Computed values

According to HSE06-D3(BJ)//r2SCAN+rVV10, the reaction O-InMe2* + MeOH → O-InMe(OMe)* + CH4 (co-reactant's ligand exchange; following O-H* + InMe3 → O-InMe2* + CH4; the grafted In is bonded to one O and one OH of the surface) on hydroxylated α-cristobalite SiO2(101) (single silanols, 4.9 OH/nm²) (cell area 1.63 nm²) has a calculated gap of the thin slab with its surface states (before the step) of 5.89 eV, a highest occupied level of the slab (before the step, relative to vacuum) of -7.14 eV, a lowest unoccupied level of the slab (before the step, relative to vacuum) of -1.25 eV, a calculated gap of the thin slab with its surface states (at the transition state) of 6.13 eV, a calculated gap of the thin slab with its surface states (after the step, with any gaseous product gone) of 6.00 eV and a highest occupied level of the slab (after the step, with any gaseous product gone, relative to vacuum) of -7.33 eV. At the r2SCAN+rVV10 level, the etch step (*Si)(*SiH)2Si• + HF(g) → (*Si)(*SiH)2SiF + H(g) (the dangling bond taking F from HF) on H-terminated Si(110) (one H per surface Si atom) (cell area 1.25 nm²) (remark: its k-points omit Γ, so the gap may be too wide) shows a calculated gap of the thin slab with its surface states (before the step) of 1.21 eV and a calculated gap of the thin slab with its surface states (after the step, with any gaseous product gone) of 2.08 eV.